When Fe migration by the vacancy mechanism in TaSi2 (P6222) (on Ta's site, paired with a vacancy of Ta, rich limits set by the pure elements or spontaneous vacancies, ignoring other compounds) is calculated with PBEsol on r2SCAN geometries (remark: the same calculation in r2SCAN missed its lab check; an upper bound; a lower path may be missing; diffusion in real samples may be far faster), the E_a for diffusion, equilibrium c_v, Ta-rich is 8.50 eV and the E_a for diffusion, equilibrium c_v, Si-rich is 6.76 eV. We ran PBEsol on r2SCAN geometries on iron diffusing by the vacancy mechanism in Al1 N1 Ti2 (P63/mmc) (on Al's site, paired with a vacancy of Al) (remark: the same calculation in r2SCAN missed its lab check; diffusion in real samples may be far faster) and found that its E_a for diffusion, equilibrium c_v, vs. bulk Al is 4.04 eV. We ran DFT (r2SCAN) on Sn migration by the vacancy mechanism in RuSi (Pm-3m) (on Si's site, paired with a vacancy of Si, rich limits set by the pure elements or spontaneous vacancies, ignoring other compounds) (remark: this method missed its lab check; diffusion in real samples may be far faster) and found that its E_a for diffusion, equilibrium c_v, Ru-rich is 2.38 eV and its E_a for diffusion, equilibrium c_v, Si-rich is 2.65 eV. When osmium diffusing by the vacancy mechanism in tungsten disilicide (WSi2) (I4/mmm) (on W's site, paired with a vacancy of W, rich limits set by the pure elements or spontaneous vacancies, ignoring other compounds) is calculated with DFT (r2SCAN) (remark: this method missed its lab check; may not be converged with the cell's size; an upper bound; diffusion in real samples may be far faster), the E_a for diffusion, equilibrium c_v, W-rich is 10.01 eV and the E_a for diffusion, equilibrium c_v, Si-rich is 9.07 eV. We ran RPBE on r2SCAN geometries on calcium diffusing by the vacancy mechanism in Al3 Ru2 (I4/mmm) (on Al's site, paired with a vacancy of Al, rich limits set by the pure elements or spontaneous vacancies, ignoring other compounds) (remark: the same calculation in r2SCAN missed its lab check; an upper bound; diffusion in real samples may be far faster) and found that its E_a for diffusion, equilibrium c_v, Ru-rich is 2.74 eV and its E_a for diffusion, equilibrium c_v, Al-rich is 3.87 eV. When lanthanum diffusing by the vacancy mechanism in rhodium silicide (RhSi) (Pnma) (on Si's site, paired with a vacancy of Si, axes b < a < c, rich limits set by the pure elements or spontaneous vacancies, ignoring other compounds) is calculated with PBEsol on r2SCAN geometries (remark: the same calculation in r2SCAN missed its lab check; may not be converged with the cell's size; diffusion in real samples may be far faster), the E_a for diffusion, equilibrium c_v, Rh-rich is 1.76 eV and the E_a for diffusion, equilibrium c_v, Si-rich is 3.53 eV. When K migration by the vacancy mechanism in NbAl3 (I4/mmm) (on Al's site, paired with a vacancy of Al, rich limits set by the pure elements or spontaneous vacancies, ignoring other compounds) is calculated with PBEsol on r2SCAN geometries (remark: the same calculation in r2SCAN missed its lab check; an upper bound; diffusion in real samples may be far faster), the E_a for diffusion, equilibrium c_v, Nb-rich is 3.26 eV and the E_a for diffusion, equilibrium c_v, Al-rich is 3.82 eV. We ran optB86b-vdW on r2SCAN geometries on bismuth diffusing by the vacancy mechanism in vanadium aluminum carbide (V2AlC) (P63/mmc) (on Al's site, paired with a vacancy of Al) (remark: the same calculation in r2SCAN missed its lab check; may not be converged with the cell's size; diffusion in real samples may be far faster) and found that its E_a for diffusion, equilibrium c_v, vs. bulk Al is 3.09 eV. We ran optB86b-vdW on r2SCAN geometries on zirconium diffusing by the vacancy mechanism in dinickel silicide (Ni2Si) (Pnma) (on Ni's site, paired with a vacancy of Ni, axes b < a < c, rich limits set by the pure elements or spontaneous vacancies, ignoring other compounds) (remark: the same calculation in r2SCAN missed its lab check; an upper bound; diffusion in real samples may be far faster) and found that its E_a for diffusion, equilibrium c_v, Ni-rich is 2.50 eV and its E_a for diffusion, equilibrium c_v, Si-rich is 1.70 eV. We ran optB86b-vdW on r2SCAN geometries on nickel diffusing by the vacancy mechanism in rhodium aluminide (RhAl) (Pm-3m) (on Rh's site, paired with a vacancy of Rh, rich limits set by the pure elements or spontaneous vacancies, ignoring other compounds) (remark: the same calculation in r2SCAN missed its lab check; an upper bound; diffusion in real samples may be far faster) and found that its E_a for diffusion, equilibrium c_v, Rh-rich is 4.94 eV and its E_a for diffusion, equilibrium c_v, Al-rich is 3.21 eV. We ran RPBE on r2SCAN geometries on tantalum diffusing by the vacancy mechanism in N3 Nb4 (I4/mmm) (on Nb's site, paired with a vacancy of Nb, rich limits set by the pure elements or spontaneous vacancies, ignoring other compounds) (remark: the same calculation in r2SCAN missed its lab check; diffusion in real samples may be far faster) and found that its E_a for diffusion, equilibrium c_v, Nb-rich is 4.61 eV and its E_a for diffusion, equilibrium c_v, N-rich is 3.24 eV. We ran DFT (r2SCAN) on Sc migration by the vacancy mechanism in Mo (Im-3m) (on Mo's site, paired with a vacancy of Mo) (remark: this method missed its lab check on differences between solutes) and found that its intrinsic diffusion activation energy (equilibrium vacancies) is 4.42 eV and its extrinsic diffusion activation energy (fixed vacancy concentration) is 1.31 eV. We ran PBEsol on r2SCAN geometries on germanium diffusing by the vacancy mechanism in niobium disilicide (NbSi2) (P6222) (on Si's site, paired with a vacancy of Si, rich limits set by the pure elements or spontaneous vacancies, ignoring other compounds) (remark: the same calculation in r2SCAN missed its lab check; diffusion in real samples may be far faster) and found that its E_a for diffusion, equilibrium c_v, Nb-rich is 2.45 eV and its E_a for diffusion, equilibrium c_v, Si-rich is 3.44 eV. We ran optB86b-vdW on r2SCAN geometries on niobium diffusing by the vacancy mechanism in ditungsten carbide (W2C) (P-31m) (on W's site, paired with a vacancy of W, rich limits set by the pure elements or spontaneous vacancies, ignoring other compounds) (remark: the same calculation in r2SCAN missed its lab check; diffusion in real samples may be far faster) and found that its E_a for diffusion, equilibrium c_v, W-rich is 4.70 eV and its E_a for diffusion, equilibrium c_v, C-rich is 4.62 eV. When beryllium diffusing by the vacancy mechanism in rhodium (Rh) (Fm-3m) (on Rh's site, paired with a vacancy of Rh) is calculated with RPBE on r2SCAN geometries (remark: the same calculation in r2SCAN missed its lab check on differences between solutes), the intrinsic diffusion activation energy (equilibrium vacancies) is 2.80 eV and the extrinsic diffusion activation energy (fixed vacancy concentration) is 1.05 eV. We ran DFT (r2SCAN) on platinum diffusing by the vacancy mechanism in Al1 Sc1 (Pm-3m) (on Sc's site, paired with a vacancy of Sc, rich limits set by the pure elements or spontaneous vacancies, ignoring other compounds) (remark: this method missed its lab check; the whole cell distorts, so it may depend on the cell's size; may not be converged with the cell's size; an upper bound; diffusion in real samples may be far faster) and found that its E_a for diffusion, equilibrium c_v, Sc-rich is 2.21 eV and its E_a for diffusion, equilibrium c_v, Al-rich is 1.22 eV. When La migration by the vacancy mechanism in Nb (Im-3m) (on Nb's site, paired with a vacancy of Nb) is calculated with RPBE on r2SCAN geometries (remark: the same calculation in r2SCAN missed its lab check on differences between solutes), the intrinsic diffusion activation energy (equilibrium vacancies) is 2.71 eV and the extrinsic diffusion activation energy (fixed vacancy concentration) is 0.10 eV. We ran optB86b-vdW on r2SCAN geometries on platinum diffusing by the vacancy mechanism in titanium disilicide (TiSi2) (Cmcm) (on Si's site, paired with a vacancy of Si, axes a < c < b, rich limits set by the pure elements or spontaneous vacancies, ignoring other compounds) (remark: the same calculation in r2SCAN missed its lab check; diffusion in real samples may be far faster) and found that its E_a for diffusion, equilibrium c_v, Ti-rich is 1.44 eV and its E_a for diffusion, equilibrium c_v, Si-rich is 2.29 eV. We ran PBEsol on r2SCAN geometries on Ge migration by the vacancy mechanism in MoC (P-6m2) (on C's site, paired with a vacancy of C, rich limits set by the pure elements or spontaneous vacancies, ignoring other compounds) (remark: the same calculation in r2SCAN missed its lab check; diffusion in real samples may be far faster) and found that its E_a for diffusion, equilibrium c_v, Mo-rich is 4.17 eV and its E_a for diffusion, equilibrium c_v, C-rich is 4.62 eV. When titanium diffusing by the vacancy mechanism in osmium (Os) (P63/mmc) (on Os's site, paired with a vacancy of Os) is calculated with optB86b-vdW on r2SCAN geometries (remark: the same calculation in r2SCAN missed its lab check on differences between solutes), the intrinsic diffusion activation energy (equilibrium vacancies) is 6.32 eV and the extrinsic diffusion activation energy (fixed vacancy concentration) is 3.02 eV. When chromium diffusing by the vacancy mechanism in Al3 Ni2 (P-3m1) (on Ni's site, paired with a vacancy of Ni, rich limits set by the pure elements or spontaneous vacancies, ignoring other compounds) is calculated with optB86b-vdW on r2SCAN geometries (remark: the same calculation in r2SCAN missed its lab check; an upper bound; diffusion in real samples may be far faster), the E_a for diffusion, equilibrium c_v, Ni-rich is 3.97 eV and the E_a for diffusion, equilibrium c_v, Al-rich is 2.43 eV. We ran optB86b-vdW on r2SCAN geometries on magnesium diffusing by the vacancy mechanism in hafnium (Hf) (P63/mmc) (on Hf's site, paired with a vacancy of Hf) (remark: the same calculation in r2SCAN missed its lab check on differences between solutes) and found that its intrinsic diffusion activation energy (equilibrium vacancies) is 3.20 eV and its extrinsic diffusion activation energy (fixed vacancy concentration) is 0.87 eV. We ran optB86b-vdW on r2SCAN geometries on tin diffusing by the vacancy mechanism in iridium oxide (IrO2) (P42/mnm) (on Ir's site, paired with a vacancy of Ir, rich limits set by the pure elements or spontaneous vacancies, ignoring other compounds) (remark: the same calculation in r2SCAN missed its lab check; a structure wasn't relaxed in its final electronic state; diffusion in real samples may be far faster) and found that its E_a for diffusion, equilibrium c_v, Ir-rich is 7.62 eV and its E_a for diffusion, equilibrium c_v, O-rich is 4.78 eV. We ran optB86b-vdW on r2SCAN geometries on lanthanum diffusing by the vacancy mechanism in copper dialuminide (CuAl2) (I4/mcm) (on Al's site, paired with a vacancy of Al, rich limits set by the pure elements or spontaneous vacancies, ignoring other compounds) (remark: the same calculation in r2SCAN missed its lab check; an upper bound; diffusion in real samples may be far faster) and found that its E_a for diffusion, equilibrium c_v, Cu-rich is 1.60 eV and its E_a for diffusion, equilibrium c_v, Al-rich is 1.84 eV.